DFT-r2SCAN predicts that Ni2MnIn in Fm-3m has an ε″ (interband, 3 eV) of 10 and an ε″ (interband, 5 eV) of 5.8. DFT-r2SCAN gives DyGa3Ru in Pm-3m, No. 221 an ε″ (interband, 0.5 eV) of 43, an ε″ (interband, 0.75 eV) of 24, an ε″ (interband, 1 eV) of 17, an ε″ (interband, 1.25 eV) of 18, an ε″ (interband, 1.5 eV) of 24 and an ε″ (interband, 2 eV) of 22. r2SCAN+rVV10 predicts that Au2Ba2Sb in C2/m, No. 12 has an ε″ (interband, 0.5 eV) of 12, an ε″ (interband, 0.75 eV) of 7.6, an ε″ (interband, 1 eV) of 10, an ε″ (interband, 1.25 eV) of 17, an ε″ (interband, 1.5 eV) of 13 and an ε″ (interband, 2 eV) of 12. DFT-r2SCAN predicts that Pt12GaSn3 in P4/mmm has an ε″ (interband, 0.5 eV) of 15, an ε″ (interband, 0.75 eV) of 14, an ε″ (interband, 1 eV) of 20, an ε″ (interband, 1.25 eV) of 31, an ε″ (interband, 1.5 eV) of 31 and an ε″ (interband, 2 eV) of 44. r2SCAN+rVV10 predicts that Ag2Br6Cs3 in I4/mmm, No. 139 has an ε″ (interband, 0.5 eV) of 0.32, an ε″ (interband, 0.75 eV) of 0.41, an ε″ (interband, 1 eV) of 0.63, an ε″ (interband, 1.25 eV) of 1.3, an ε″ (interband, 1.5 eV) of 0.65 and an ε″ (interband, 2 eV) of 0.90. DFT-r2SCAN predicts that HfMnPtRu in F-43m, No. 216 has an ε″ (interband, 0.5 eV) of 57, an ε″ (interband, 0.75 eV) of 44, an ε″ (interband, 1 eV) of 42, an ε″ (interband, 1.25 eV) of 32, an ε″ (interband, 1.5 eV) of 27 and an ε″ (interband, 2 eV) of 18. r2SCAN+rVV10 gives AgBr4I2 in P1, No. 1 an ε″ (interband, 0.5 eV) of 4.3, an ε″ (interband, 0.75 eV) of 15, an ε″ (interband, 1 eV) of 6.1, an ε″ (interband, 1.25 eV) of 4.1, an ε″ (interband, 1.5 eV) of 8.2 and an ε″ (interband, 2 eV) of 17. DFT-r2SCAN predicts that La2Ni2Sb in P4/mbm has an ε″ (interband, 0.5 eV) of 46, an ε″ (interband, 0.75 eV) of 34, an ε″ (interband, 1 eV) of 33, an ε″ (interband, 1.25 eV) of 37, an ε″ (interband, 1.5 eV) of 32 and an ε″ (interband, 2 eV) of 20. DFT-r2SCAN gives Ga2Pd5Y in Immm, No. 71 an ε″ (interband, 3 eV) of 9.7 and an ε″ (interband, 5 eV) of 5.4. DFT-r2SCAN gives Al2CrIr in Fm-3m, No. 225 an ε″ (interband, 0.5 eV) of 23, an ε″ (interband, 0.75 eV) of 19, an ε″ (interband, 1 eV) of 18, an ε″ (interband, 1.25 eV) of 17, an ε″ (interband, 1.5 eV) of 15 and an ε″ (interband, 2 eV) of 12. DFT-r2SCAN predicts that Zr4RuN2 in Cmcm has an ε″ (interband, 0.5 eV) of 48, an ε″ (interband, 0.75 eV) of 41, an ε″ (interband, 1 eV) of 34, an ε″ (interband, 1.25 eV) of 29, an ε″ (interband, 1.5 eV) of 28 and an ε″ (interband, 2 eV) of 17. DFT-r2SCAN gives FeNiScZr in F-43m, No. 216 an ε″ (interband, 3 eV) of 14 and an ε″ (interband, 5 eV) of 10. DFT-r2SCAN predicts that CoSc2Si3 in Cm, No. 8 has an ε″ (interband, 0.5 eV) of 58, an ε″ (interband, 0.75 eV) of 53, an ε″ (interband, 1 eV) of 38, an ε″ (interband, 1.25 eV) of 30, an ε″ (interband, 1.5 eV) of 28 and an ε″ (interband, 2 eV) of 22. DFT-r2SCAN gives CaIn4Rh in Pmma, No. 51 an ε″ (interband, 0.5 eV) of 36, an ε″ (interband, 0.75 eV) of 22, an ε″ (interband, 1 eV) of 21, an ε″ (interband, 1.25 eV) of 25, an ε″ (interband, 1.5 eV) of 43 and an ε″ (interband, 2 eV) of 34. DFT-r2SCAN gives RhPd2Ag in R-3m an ε″ (interband, 0.5 eV) of 92, an ε″ (interband, 0.75 eV) of 71, an ε″ (interband, 1 eV) of 44, an ε″ (interband, 1.25 eV) of 30, an ε″ (interband, 1.5 eV) of 25 and an ε″ (interband, 2 eV) of 20. DFT-r2SCAN predicts that CaRu2Si4Sr in Pm, No. 6 has an ε″ (interband, 3 eV) of 12 and an ε″ (interband, 5 eV) of 7.5.